1. Ta4Ge2C (Pbam): r²SCAN electronic DOS at the Fermi energy 0.37 per eV per atom
2. Sr5Br8Cl2 (P4/n, #85): r²SCAN+rVV10 electron occupation of the 4p subshell per bromine atom 5.8, band center ε_4p − E_VBM of occupied Br states -1.23 eV, electron occupation of the 3p subshell per chlorine atom 5.8, band center ε_3p − E_VBM of occupied Cl states -2.10 eV
3. AuRhLa2 (R-3m, #166): r²SCAN CIE 1976 lightness 79, a* 6, CIELAB b* 9, chroma in the CIE L*a*b* colour space 11
4. Y4Sb2PTe (P2/m, #10): r²SCAN+rVV10 partial DOS of Y 4d states at E_F per eV and Y atom 0.37, partial DOS of Sb 5s states at E_F per eV and Sb atom 0.002, partial DOS of Sb 5p states at E_F per eV and Sb atom 0.081, partial DOS of P 3p states at E_F per eV and P atom 0.055, partial DOS of Te 5s states at E_F per eV and Te atom 0.003, partial DOS of Te 5p states at E_F per eV and Te atom 0.055